Computed values

HSE06 gives the point defect Ca_La in rhombohedral lanthanum aluminum oxide (space group #167) (remark: shallow levels aren't counted) a most positive stable charge state of 1 e and a lower limit of the stable charge-state range of -1 e.

HSE06 predicts that the Sr_Zr–N_O pair in m-zirconium oxide (remark: N_O–Sr_Zr(+5) may not be converged; shallow levels aren't counted) has a most positive stable charge state of 5 e.

HSE06 gives the In_Ge–Al_Ge pair in germanium (remark: shallow levels aren't counted) a most positive stable charge state of 0 e and a lower limit of the stable charge-state range of -2 e.

HSE06 predicts that the Sn_Si–In_Si pair in elemental silicon (remark: shallow levels aren't counted) has a most positive stable charge state of 0 e and a lower limit of the stable charge-state range of -1 e.

HSE06 predicts that the V_O–N_O pair in α-quartz silicon(IV) oxide (space group #154) (remark: N_O–v_O(+2) is lower with its parts further apart; a lower state of N_O–v_O(+2) may be missing; N_O–v_O(+2) may not be converged; shallow levels aren't counted) has a most positive stable charge state of 2 e.